Calculated properties

compound  system  functional  remark  Ga 2p chemical shift in binding energy, referenced to the average of all Ga sites in the defect-free film [eV]
a-InGaZnO4 model prepared by cooling at 3 K/ps  Ga atom (neighbours O at 1.84, 1.84, 1.86 and 1.90 Å; nearest metal Zn at 3.08 Å; 3.13 Å from the defect) at an O vacancy (charge +2; the missing O was bonded to 1 Ga and 2 Zn; nearest metals Ga at 2.0 Å, Zn at 2.1 Å, Zn at 2.7 Å, Ga at 3.1 Å and Ga at 3.1 Å)  LAK ΔSCF on r²SCAN geometries  not checked against measurements; a learned potential made the glass; the structure isn't a minimum in HSE06; includes a lasting rearrangement of the glass; without the cell's charged background, about 0.2 eV higher per unit of positive charge  -0.44